Computed values

solid Ru(tfac)2(CO)2, molecular crystal, space group P-1, 2 formula units per primitive cell, an ordered model of a disordered crystal / rev-vdW-DF2 (remark: this method missed its lab check on differences between like compounds; melting and decomposition are ignored; this method overstates metal-organics' vapor pressures, on average over tenfold; this functional's sublimation energies depend on the pseudopotentials) / log10(p_vap/Pa) at 0 °C -1.3 / log10(p_vap/Pa) at 25 °C 0.3 / log10(p_vap/Pa) at 50 °C 1.7 / log10(p_vap/Pa) at 100 °C 3.8 / solid–vapour equilibrium temperature at 1 Torr 333 K
Mo4F20(cr), molecular crystal, space group C2/m, 1 formula unit per primitive cell / rev-vdW-DF2 (remark: this method missed its lab check on differences between like compounds; melting and decomposition are ignored; the crystal's vibrations may need more k-points; a very soft mode may overstate the entropy and pressure; this functional's sublimation energies depend on the pseudopotentials) / log10(p_vap/Pa) at -75 °C -3.0 / log10(p_vap/Pa) at -25 °C 1.5 / log10(p_vap/Pa) at 25 °C 4.5 / solid–vapour equilibrium temperature at 1 Torr 256 K
Mg(C5H5)2(cr), molecular crystal, space group P21/c, 2 formula units per primitive cell, hypothetical packing copied from the Fe analogue / rev-vdW-DF2 (remark: this method missed its lab check on differences between like compounds; melting and decomposition are ignored; this method overstates metal-organics' vapor pressures, on average over tenfold; a very soft mode may overstate the entropy and pressure; this functional's sublimation energies depend on the pseudopotentials) / log10(p_vap/Pa) at 0 °C -0.5 / log10(p_vap/Pa) at 25 °C 0.7 / log10(p_vap/Pa) at 50 °C 1.8 / log10(p_vap/Pa) at 100 °C 3.4 / solid–vapour equilibrium temperature at 1 Torr 333 K
solid Bi(OtBu)3, molecular crystal, space group P63, 6 formula units per primitive cell / r2SCAN+rVV10//rev-vdW-DF2 (remark: the same calculation in rev-vdW-DF2 missed its lab check on differences between like compounds; melting and decomposition are ignored) / log10(p_vap/Pa) at 25 °C -3.7 / log10(p_vap/Pa) at 75 °C -0.7 / log10(p_vap/Pa) at 125 °C 1.6 / log10(p_vap/Pa) at 175 °C 3.4 / solid–vapour equilibrium temperature at 1 Torr 411 K
Re2(CO)10(cr), molecular crystal, space group C2/c, 2 formula units per primitive cell / r2SCAN-D4//rev-vdW-DF2 (remark: the same calculation in rev-vdW-DF2 missed its lab check on differences between like compounds; melting and decomposition are ignored; this method overstates metal-organics' vapor pressures, on average over tenfold) / log10(p_vap/Pa) at -25 °C -2.6 / log10(p_vap/Pa) at 25 °C 0.7 / log10(p_vap/Pa) at 75 °C 3.0 / solid–vapour equilibrium temperature at 1 Torr 328 K
solid Al(thf)Cl3, molecular crystal, space group P21, hypothetical packing copied from the Ga analogue / rev-vdW-DF2 (remark: this method missed its lab check on differences between like compounds; melting and decomposition are ignored; this method overstates metal-organics' vapor pressures, on average over tenfold; this functional's sublimation energies depend on the pseudopotentials) / log10(p_vap/Pa) at 25 °C -2.1 / log10(p_vap/Pa) at 75 °C 0.5 / log10(p_vap/Pa) at 125 °C 2.3 / log10(p_vap/Pa) at 175 °C 3.8 / solid–vapour equilibrium temperature at 1 Torr 392 K
solid C6H18SSi2 (SMILES C[Si](C)(C)S[Si](C)(C)C), molecular crystal, space group C2/c, 2 formula units per primitive cell / r2SCAN-D4//rev-vdW-DF2 (remark: the same calculation in rev-vdW-DF2 missed its lab check on differences between like compounds; melting and decomposition are ignored) / log10(p_vap/Pa) at -25 °C 2.1 / log10(p_vap/Pa) at 25 °C 4.4 / log10(p_vap/Pa) at 75 °C 6.0 / solid–vapour equilibrium temperature at 1 Torr 248 K
solid Sn(C7H15N2O)2 (C7H15N2O has SMILES CN(C)C([O-])=NC(C)(C)C), molecular crystal, space group P-1, 2 formula units per primitive cell / PBE0-D4//rev-vdW-DF2 (remark: the same calculation in rev-vdW-DF2 missed its lab check on differences between like compounds; melting and decomposition are ignored; this method overstates metal-organics' vapor pressures, on average over tenfold) / log10(p_vap/Pa) at 25 °C -0.1 / log10(p_vap/Pa) at 75 °C 2.5 / log10(p_vap/Pa) at 125 °C 4.4 / log10(p_vap/Pa) at 175 °C 5.9 / solid–vapour equilibrium temperature at 1 Torr 340 K
solid Zr(C5H4SiMe3)(C7H7) (C5H4SiMe3 has SMILES C[Si](C)(C)c1cc[cH-]c1, C7H7 has SMILES C1=CC=C[CH-]C=C1), molecular crystal, space group P21/c, 4 formula units per primitive cell / r2SCAN-D4//rev-vdW-DF2 (remark: the same calculation in rev-vdW-DF2 missed its lab check on differences between like compounds; melting and decomposition are ignored; this method overstates metal-organics' vapor pressures, on average over tenfold) / log10(p_vap/Pa) at 25 °C -0.3 / log10(p_vap/Pa) at 75 °C 2.1 / log10(p_vap/Pa) at 125 °C 4.0 / log10(p_vap/Pa) at 175 °C 5.4 / solid–vapour equilibrium temperature at 1 Torr 348 K
solid W(C2HF6P)(CO)5 (C2HF6P has SMILES FC(F)(F)PC(F)(F)F), molecular crystal, space group P-1, 2 formula units per primitive cell / r2SCAN+rVV10//rev-vdW-DF2 (remark: the same calculation in rev-vdW-DF2 missed its lab check on differences between like compounds; melting and decomposition are ignored; a very soft mode may overstate the entropy and pressure) / log10(p_vap/Pa) at -50 °C -4.9 / log10(p_vap/Pa) at 0 °C -0.7 / log10(p_vap/Pa) at 25 °C 0.9 / log10(p_vap/Pa) at 50 °C 2.2 / solid–vapour equilibrium temperature at 1 Torr 322 K
Nb2Cl10(cr), molecular crystal, space group P21/c, 2 formula units per primitive cell / rev-vdW-DF2 (remark: this method missed its lab check on differences between like compounds; melting and decomposition are ignored; this functional's sublimation energies depend on the pseudopotentials) / log10(p_vap/Pa) at 0 °C -0.7 / log10(p_vap/Pa) at 25 °C 0.6 / log10(p_vap/Pa) at 50 °C 1.6 / log10(p_vap/Pa) at 100 °C 3.4 / solid–vapour equilibrium temperature at 1 Torr 336 K
solid C8H18Si2 (SMILES C[Si](C)(C)C#C[Si](C)(C)C), molecular crystal, space group P21/c, 2 formula units per primitive cell / r2SCAN-D4//rev-vdW-DF2 (remark: the same calculation in rev-vdW-DF2 missed its lab check on differences between like compounds; melting and decomposition are ignored; a very soft mode may overstate the entropy and pressure) / log10(p_vap/Pa) at -25 °C 1.8 / log10(p_vap/Pa) at 25 °C 4.2 / log10(p_vap/Pa) at 75 °C 5.9 / solid–vapour equilibrium temperature at 1 Torr 254 K
solid Rh2(C11H19N2)4 (C11H19N2 has SMILES CC(C)(C)c1cc(C(C)(C)C)[n-]n1), molecular crystal, space group C2/c, 2 formula units per primitive cell / rev-vdW-DF2 (remark: this method missed its lab check on differences between like compounds; melting and decomposition are ignored; this method overstates metal-organics' vapor pressures, on average over tenfold; this functional's sublimation energies depend on the pseudopotentials) / log10(p_vap/Pa) at 25 °C -13.1 / log10(p_vap/Pa) at 250 °C 0.4 / log10(p_vap/Pa) at 300 °C 1.9 / log10(p_vap/Pa) at 350 °C 3.2 / solid–vapour equilibrium temperature at 1 Torr 580 K
Ru(C5H5)2(cr), molecular crystal, space group Pnma, 4 formula units per primitive cell / r2SCAN-D4//rev-vdW-DF2 (remark: the same calculation in rev-vdW-DF2 missed its lab check on differences between like compounds; melting and decomposition are ignored; this method overstates metal-organics' vapor pressures, on average over tenfold) / log10(p_vap/Pa) at 25 °C 0.8 / log10(p_vap/Pa) at 75 °C 2.8 / log10(p_vap/Pa) at 125 °C 4.2 / solid–vapour equilibrium temperature at 1 Torr 329 K
solid Ru(C6H5O)(C5H5) (C6H5O has SMILES [O-]C=C1C=CC=C1), molecular crystal, space group P212121, 4 formula units per primitive cell, hypothetical packing copied from the Fe analogue / PBE0-D4//rev-vdW-DF2 (remark: the same calculation in rev-vdW-DF2 missed its lab check on differences between like compounds; melting and decomposition are ignored; this method overstates metal-organics' vapor pressures, on average over tenfold) / log10(p_vap/Pa) at 25 °C 1.0 / log10(p_vap/Pa) at 50 °C 2.1 / log10(p_vap/Pa) at 100 °C 4.0 / log10(p_vap/Pa) at 150 °C 5.3 / solid–vapour equilibrium temperature at 1 Torr 323 K
solid Ge3NH9 (SMILES [GeH3][N]([GeH3])[GeH3]), molecular crystal, space group P-1, 2 formula units per primitive cell, hypothetical packing copied from the Si analogue / rev-vdW-DF2 (remark: this method missed its lab check on differences between like compounds; melting and decomposition are ignored; this functional's sublimation energies depend on the pseudopotentials) / log10(p_vap/Pa) at -125 °C -2.3 / log10(p_vap/Pa) at -75 °C 2.1 / log10(p_vap/Pa) at -25 °C 4.6 / log10(p_vap/Pa) at 25 °C 6.3 / solid–vapour equilibrium temperature at 1 Torr 199 K
solid Nb4F20, molecular crystal, space group C2/m, 1 formula unit per primitive cell / PBE0-D4//rev-vdW-DF2 (remark: the same calculation in rev-vdW-DF2 missed its lab check on differences between like compounds; melting and decomposition are ignored) / log10(p_vap/Pa) at -25 °C 0.5 / log10(p_vap/Pa) at 25 °C 3.8 / log10(p_vap/Pa) at 75 °C 6.2 / solid–vapour equilibrium temperature at 1 Torr 270 K
GeI4(cr), molecular crystal, space group Pa-3, 8 formula units per primitive cell, hypothetical packing copied from the Si analogue / rev-vdW-DF2 (remark: this method missed its lab check on differences between like compounds; melting and decomposition are ignored; the crystal's vibrations may need more k-points; this functional's sublimation energies depend on the pseudopotentials) / log10(p_vap/Pa) at 25 °C -1.7 / log10(p_vap/Pa) at 75 °C 0.4 / log10(p_vap/Pa) at 125 °C 2.0 / log10(p_vap/Pa) at 175 °C 3.3 / solid–vapour equilibrium temperature at 1 Torr 401 K
solid C4H16B2N2 (SMILES C[N+]1(C)[BH2-][N+](C)(C)[BH2-]1), molecular crystal, space group P-1, 1 formula unit per primitive cell / PBE0-D4//rev-vdW-DF2 (remark: the same calculation in rev-vdW-DF2 missed its lab check on differences between like compounds; melting and decomposition are ignored) / log10(p_vap/Pa) at -25 °C 2.4 / log10(p_vap/Pa) at 25 °C 4.4 / log10(p_vap/Pa) at 75 °C 5.9 / solid–vapour equilibrium temperature at 1 Torr 243 K
ZnCl2(cr), framework structure, space group P21/c, 12 formula units per primitive cell / r2SCAN-D4//rev-vdW-DF2 (remark: the same calculation in rev-vdW-DF2 missed its lab check on differences between like compounds; melting and decomposition are ignored) / log10(p_vap/Pa) at 25 °C -11.7 / log10(p_vap/Pa) at 250 °C -0.9 / log10(p_vap/Pa) at 300 °C 0.3 / log10(p_vap/Pa) at 350 °C 1.3 / solid–vapour equilibrium temperature at 1 Torr 667 K
solid Fe(C5Me5)2, molecular crystal, space group Cmce, 2 formula units per primitive cell / r2SCAN+rVV10//rev-vdW-DF2 (remark: the same calculation in rev-vdW-DF2 missed its lab check on differences between like compounds; melting and decomposition are ignored) / log10(p_vap/Pa) at 25 °C -4.9 / log10(p_vap/Pa) at 125 °C 0.2 / log10(p_vap/Pa) at 175 °C 1.8 / log10(p_vap/Pa) at 225 °C 3.1 / solid–vapour equilibrium temperature at 1 Torr 459 K
solid Ga2(C5H10N)2H4 (C5H10N has SMILES C1CC[N-]CC1), molecular crystal, space group P21/c, 2 formula units per primitive cell / PBE0-D4//rev-vdW-DF2 (remark: the same calculation in rev-vdW-DF2 missed its lab check on differences between like compounds; melting and decomposition are ignored; this method overstates metal-organics' vapor pressures, on average over tenfold) / log10(p_vap/Pa) at 25 °C -1.2 / log10(p_vap/Pa) at 50 °C 0.1 / log10(p_vap/Pa) at 100 °C 2.2 / log10(p_vap/Pa) at 150 °C 3.8 / solid–vapour equilibrium temperature at 1 Torr 371 K
solid Al(C4H11N)(Me)Cl2 (C4H11N has SMILES CC(C)(C)N), molecular crystal, space group P212121, 4 formula units per primitive cell / r2SCAN+rVV10//rev-vdW-DF2 (remark: the same calculation in rev-vdW-DF2 missed its lab check on differences between like compounds; melting and decomposition are ignored) / log10(p_vap/Pa) at 25 °C -3.5 / log10(p_vap/Pa) at 100 °C 0.4 / log10(p_vap/Pa) at 150 °C 2.2 / log10(p_vap/Pa) at 200 °C 3.7 / solid–vapour equilibrium temperature at 1 Torr 419 K
solid Fe(tBu-amd)2, molecular crystal, space group Aea2, 2 formula units per primitive cell / r2SCAN+rVV10//rev-vdW-DF2 (remark: the same calculation in rev-vdW-DF2 missed its lab check on differences between like compounds; melting and decomposition are ignored; a very soft mode may overstate the entropy and pressure) / log10(p_vap/Pa) at 25 °C -3.6 / log10(p_vap/Pa) at 50 °C -1.8 / log10(p_vap/Pa) at 100 °C 1.1 / log10(p_vap/Pa) at 150 °C 3.3 / solid–vapour equilibrium temperature at 1 Torr 394 K
solid Al(hfac)3, molecular crystal, space group P21/c, 4 formula units per primitive cell, hypothetical packing copied from the Cr analogue / r2SCAN-D4//rev-vdW-DF2 (remark: the same calculation in rev-vdW-DF2 missed its lab check on differences between like compounds; melting and decomposition are ignored; this method overstates metal-organics' vapor pressures, on average over tenfold; a very soft mode may overstate the entropy and pressure) / log10(p_vap/Pa) at -25 °C -2.4 / log10(p_vap/Pa) at 25 °C 1.8 / log10(p_vap/Pa) at 75 °C 4.8 / solid–vapour equilibrium temperature at 1 Torr 303 K
solid Ni(C6H9O2)2 (C6H9O2 has SMILES CC(=O)C(C)=C(C)[O-]), molecular crystal, space group P-1, 1 formula unit per primitive cell / r2SCAN+rVV10//rev-vdW-DF2 (remark: the same calculation in rev-vdW-DF2 missed its lab check on differences between like compounds; melting and decomposition are ignored; a free molecule has an imaginary mode) / log10(p_vap/Pa) at 25 °C -7.7 / log10(p_vap/Pa) at 125 °C -1.4 / log10(p_vap/Pa) at 175 °C 0.6 / log10(p_vap/Pa) at 225 °C 2.3 / solid–vapour equilibrium temperature at 1 Torr 493 K
solid C4H11ClSi (SMILES C[Si](C)(C)CCl), molecular crystal, space group Pna21, 4 formula units per primitive cell / PBE0-D4//rev-vdW-DF2 (remark: the same calculation in rev-vdW-DF2 missed its lab check on differences between like compounds; melting and decomposition are ignored) / log10(p_vap/Pa) at -75 °C 1.1 / log10(p_vap/Pa) at -25 °C 3.9 / log10(p_vap/Pa) at 25 °C 5.6 / solid–vapour equilibrium temperature at 1 Torr 214 K
solid Pb(Me)4, molecular crystal, space group Pa-3, 8 formula units per primitive cell / rev-vdW-DF2 (remark: this method missed its lab check on differences between like compounds; melting and decomposition are ignored; this method overstates metal-organics' vapor pressures, on average over tenfold; the crystal has an imaginary mode; this functional's sublimation energies depend on the pseudopotentials) / log10(p_vap/Pa) at -125 °C -3.1 / log10(p_vap/Pa) at -75 °C 1.4 / log10(p_vap/Pa) at -25 °C 4.0 / log10(p_vap/Pa) at 25 °C 5.8 / solid–vapour equilibrium temperature at 1 Torr 210 K
Ru(C5H5)(CO)2Cl(cr), molecular crystal, space group P21/c, 4 formula units per primitive cell / r2SCAN-D4//rev-vdW-DF2 (remark: the same calculation in rev-vdW-DF2 missed its lab check on differences between like compounds; melting and decomposition are ignored; this method overstates metal-organics' vapor pressures, on average over tenfold) / log10(p_vap/Pa) at 25 °C -0.4 / log10(p_vap/Pa) at 50 °C 0.9 / log10(p_vap/Pa) at 100 °C 2.8 / log10(p_vap/Pa) at 150 °C 4.3 / solid–vapour equilibrium temperature at 1 Torr 354 K
solid Os2(C5HF6N2)2(CO)6 (C5HF6N2 has SMILES FC(F)(F)c1cc(C(F)(F)F)[n-]n1), molecular crystal, space group P-421m, 2 formula units per primitive cell / r2SCAN+rVV10//rev-vdW-DF2 (remark: the same calculation in rev-vdW-DF2 missed its lab check on differences between like compounds; melting and decomposition are ignored) / log10(p_vap/Pa) at 25 °C -7.2 / log10(p_vap/Pa) at 50 °C -5.2 / log10(p_vap/Pa) at 100 °C -2.1 / log10(p_vap/Pa) at 150 °C 0.3 / solid–vapour equilibrium temperature at 1 Torr 473 K
solid C3H9Cl3N2Si (SMILES CN(C)N(C)[Si](Cl)(Cl)Cl), molecular crystal, space group P21/c, 4 formula units per primitive cell / r2SCAN+rVV10//rev-vdW-DF2 (remark: the same calculation in rev-vdW-DF2 missed its lab check on differences between like compounds; melting and decomposition are ignored) / log10(p_vap/Pa) at -25 °C -1.2 / log10(p_vap/Pa) at 25 °C 1.5 / log10(p_vap/Pa) at 75 °C 3.5 / solid–vapour equilibrium temperature at 1 Torr 311 K
solid C3H9B3Cl3N3 (SMILES CN1B(Cl)N(C)B(Cl)N(C)B1Cl), molecular crystal, space group P-1, 4 formula units per primitive cell / r2SCAN-D4//rev-vdW-DF2 (remark: the same calculation in rev-vdW-DF2 missed its lab check on differences between like compounds; melting and decomposition are ignored) / log10(p_vap/Pa) at 25 °C 0.7 / log10(p_vap/Pa) at 50 °C 1.9 / log10(p_vap/Pa) at 100 °C 3.7 / log10(p_vap/Pa) at 150 °C 5.1 / solid–vapour equilibrium temperature at 1 Torr 329 K